Simulation summary

formula; case; functional; remark; result
6-cation-layer (0001) free-standing slab of La2O3 in the hexagonal P-3m1 phase; indexed on a 3.9 × 3.9 × 6.1 Å cell, 2×2 cell, bare, doped with 1 Y for La per 53 Å² cell, dopants in the outermost cation layer; r2SCAN on r2SCAN+rVV10 geometries; not checked against measurements; "solution energy (taking up bixbyite Y2O3 and giving off hexagonal La2O3) 0.665 eV per Y; Δ(E_vac,near − E_vac,far) on doping (faces near to and far from the dopants) -0.12 eV"
freestanding Hf0.5Zr0.5O2 membrane with (-111) faces and 6 cation layers, derived from the monoclinic P21/c polymorph; Hf and Zr in alternate planes, 2×1 cell, bare, doped with 2 Y for Hf and 1 O vacancy per 88 Å² cell, dopants in the second cation layer; LDA on r2SCAN+rVV10 geometries; "not checked against measurements; includes a move of the O vacancy to the surface"; "E_sol (from bixbyite Y2O3, releasing m-HfO2) 0.349 eV per Y; Δ(E_vac,near − E_vac,far) on doping (faces near to and far from the dopants) -0.29 eV"
substrate-free TiO2 film (tetragonal rutile, P42/mnm) with (110) orientation and 6 layers of cations; 2×1 cell, bare, doped with 2 Y for Ti and 1 O vacancy per 38 Å² cell, dopants in the middle layers; one-shot HSE06 on r2SCAN+rVV10 orbitals and geometries; not checked against measurements; solution energy (taking up bixbyite Y2O3 and giving off rutile TiO2) 0.726 eV per Y
a free-standing (010) film of 6 cation layers cut from polar orthorhombic (Pca21) ZrO2; polar axis c, 2×1 cell, bare, doped with 2 Y for Zr and 1 O vacancy per 54 Å² cell, dopants in the middle layers; r2SCAN on r2SCAN+rVV10 geometries; "not checked against measurements; the doped film is only metastable; includes a rearrangement of a face"; "E_sol (from bixbyite Y2O3, releasing m-ZrO2) -0.190 eV per Y; absolute change in vacuum-level offset upon doping 0.12 eV"